First-principles data

We ran transition-state theory on r²SCAN+rVV10 on H2O adsorbed on a full inhibitor layer of hexanethiol (bound by HexSH + OH* → C6H13S* + H2O; 4.2 per nm²) on non-crystalline HfO₂ with 6.7 surface OH groups per square nanometer (1.19 nm² of surface per supercell) (remark: this method missed its lab check on layers' densities and losses; one patch of a glass that a learned potential made) and found that its Arrhenius activation energy of molecular desorption at 250 °C is 0.64 eV, its log10 of the pre-exponential for desorption of the adsorbed molecule without reaction, in s⁻¹, at 250 °C is 16.0, its common logarithm of k_des in s⁻¹ for the molecularly adsorbed species leaving intact at 150 °C is 8.4, its common logarithm of k_des in s⁻¹ for the molecularly adsorbed species leaving intact at 250 °C is 9.9, its common logarithm of k_des in s⁻¹ for the molecularly adsorbed species leaving intact at 350 °C is 10.8 and its common logarithm of k_des in s⁻¹ for the molecularly adsorbed species leaving intact at 450 °C is 11.5.
We ran r²SCAN + one-dimensional multiphonon theory with HSE06 coupling on Ga on Si's site next to interstitial C in diamond cubic Si (space group Fd-3m) (net spin 1 μB at charge 0 and 0 μB at charge -1, in a metastable form at charge 0) (remark: from an extrapolated curve; other routes probably dominate; such values missed their lab check badly, and real capture can be far faster) and found that its hole-capture cross section of the -1 charge state at 300 K, direct multiphonon process is 2e-18 cm².
We ran r²SCAN on an O atom (bonded to 3 In and 1 Ga; 3.88 Å from the defect) at an O vacancy (charge +2; the missing O was bonded to 3 In and 1 Zn; nearest metals In at 2.2 Å, In at 2.2 Å, In at 2.4 Å, Zn at 2.9 Å and In at 3.6 Å) in amorphous oxide with a metal composition of In:Ga:Zn = 2:1:1 (remark: such values missed their lab check; a learned potential made the glass; includes a lasting rearrangement of the glass) and found that its nuclear quadrupole coupling constant C_Q of ¹⁷O is 1.73 MHz and its asymmetry ηQ of the quadrupole coupling tensor is 0.53.
We ran RPBE ΔSCF on r²SCAN+rVV10 geometries on a C atom (bonded to 3 F and C; C-F 1.35 Å, C-C 1.52 Å) of intact adsorbed hexafluoroacetylacetone (enol) on clean Ru(0001) (areal coverage of 0.99 per square nanometer) (remark: its lab check passed, but had no case like this) and found that its Fermi-referenced C 1s XPS binding energy calibrated to a single measured peak is 290.87 eV.
When an O atom (bonded to 3 In, 1 Ga and 1 Zn; to 3 In and 1 Ga without the defect; 3.95 Å from the defect) at interstitial H (charge -1; as H on metal; nearest metals In at 1.9 Å, In at 2.0 Å, Zn at 3.3 Å, Zn at 3.3 Å and Ga at 3.3 Å) in InGaZnO₄ (amorphous) is calculated with HSE06 on r²SCAN geometries (remark: such values missed their lab check; a learned potential made the glass; usually not the lowest form at this charge), the nuclear quadrupole coupling constant C_Q of ¹⁷O is -3.38 MHz.
When the reaction Mo(C6H6)2 → Mo(C6H6)* + C6H6 at a full inhibitor layer of bis(dimethylamino)dimethylsilane (bound by SiMe2(NMe2)2 + H* → SiC4H12N* + C2H7N; 1.8 per nm²), less one molecule per cell, on non-crystalline Al₂O₃ with 7.2 surface OH groups per square nanometer (1.11 nm² supercell, gas pressure 10 Pa) is calculated with transition-state theory on HSE06-D3(BJ)//r²SCAN+rVV10 (remark: not checked against measurements; from a constrained structure, not a true saddle; one patch of a glass that a learned potential made; the slab has a lower form; the true top may be higher; with estimated vibrations), the Arrhenius activation energy of the surface reaction starting from the adsorbed state at 250 °C is 1.05 eV and the log10 of the first-order rate constant for reaction of the adsorbed species, in s⁻¹, at 250 °C is 3.4.
We ran LDA on polar o-phase HfO₂ with Zr replacing 25% of the cations plane by plane, in adjacent cation planes normal to its a axis (homogeneous switching, Pca2_1 → Pbcm → Pca2_1 with O crossing the cation planes, stress-free Hf₂₄Zr₈O₆₄ cell) (remark: not checked against measurements) and found that its energy barrier to polarisation reversal, ΔEb is 157.1 meV per formula unit, its energy offset of the reversed-polarization state from the starting state, without dopant migration is 0.0 meV per formula unit and its spontaneous polarization Ps (half the switched charge along c) is 66.9 μC cm⁻².
When the reaction RuCpEt(CO)2 → Ru(C5H5)Et(CO)* + CO (RuCpEt(CO)2 = dicarbonyl(cyclopentadienyl)(ethyl)ruthenium) at a full inhibitor layer of (dimethylamino)trimethylsilane (bound by SiMe3(NMe2) + H* → SiC3H9* + C2H7N; 2.8 per nm²), less one molecule per cell, on non-crystalline SiO₂ with 4.1 surface OH groups per square nanometer (1.45 nm² of surface per supercell) is calculated with r²SCAN+rVV10 (remark: one patch of a glass that a learned potential made; the slab has a lower form), the r‡(Ru–O) for the reacting atoms is 2.75 angstrom and the r‡(Ru–C) for the reacting atoms is 2.64 angstrom.
When substitutional H in cubic diamond (carbon) (q = -1, spin moment 2 μB, H relaxed off-site, without phonon-carrier scattering) is calculated with r²SCAN + T-matrix and Boltzmann transport (remark: this method missed its lab check on dopants that give free carriers; leaves out scattering by the defect's spin or reorientation), the lattice thermal conductivity at 300 K for a defect concentration of 1 × 10¹⁷ cm⁻³ is 2330 W m-1 K-1, the lattice thermal conductivity (LTC) with 1 × 10^18 defects/cm^3 at T = 300 K is 2230 W m-1 K-1, the lattice heat conductivity for 1 × 10¹⁹ defects per cubic centimeter at 300 K is 1680 W m-1 K-1, the lattice contribution to the thermal conductivity at 300 K with 1 × 10²⁰ defects per cm³ is 768 W m-1 K-1 and the phonon thermal conductivity at 300 K and a defect density of 1 × 10²¹ cm⁻³ is 281 W m-1 K-1.
We ran optB88-vdW//rev-vdW-DF2 on the elementary step AlH₃Cl* + ScCl₂* → AlH₂Cl* + ScHCl₂* on Al/Sc-terminated Al₃Sc(111) (remark: the same calculation in rev-vdW-DF2 missed its lab check; the barrier may be too low, as DFT didn't follow the whole path; a lower minimum lies just before the saddle; the top lies below the separated reactants or products) and found that its activation barrier from reactants adsorbed at infinite separation is -0.53 eV.
When an unsupported (011) nanosheet comprising 8 cationic layers of orthorhombic Pca21-ZrO₂ (in-plane lattice biaxially strained by -3%, c is the polar axis, negative face decorated with H⁺ and positive face with OH⁻, each at 1 per 36 Å²) is calculated with HSE06 on r²SCAN+rVV10 geometries (remark: not checked against measurements; it may have no barrier to the lower form; sensitive to the arrangement of H; only metastable), the vacuum level (VL) offset of the +P face with respect to the −P face is 1.24 eV.
When an extra Ca atom in amorphous AlN (charge +2, Fermi level at mid-gap, mean over cells' lowest sites) is calculated with r²SCAN+rVV10 on r²SCAN geometries (remark: not checked against measurements; a learned potential made the glass), the formation energy in the Ca-rich limit (bulk Ca reference) is -0.40 eV and the insertion energy relative to an isolated Ca atom is -2.64 eV.